DFT results

We ran r2SCAN+rVV10 with spin–orbit coupling on Ti adatom defect on a suspended 1T-PtS2 monolayer (remark: the same atoms are lower as another defect; such values missed their lab check) and found that its transition level above valence band (+2/0) is -0.10 eV, its transition level below conduction band (+2/0) is 2.12 eV and its transition level relative to the vacuum level (+2/0) is -6.70 eV.
We ran r²SCAN on interstitial Ga in wurtzite GaN in P63mc (in its lowest form at each charge) (remark: not checked against measurements) and found that its transition level above valence band (+3/+2) is 1.25 eV, its pressure coefficient of the transition level's height above the valence band (+3/+2) is 16 meV/GPa and its pressure coefficient of the transition level's depth below the conduction band (+3/+2) is 19 meV/GPa.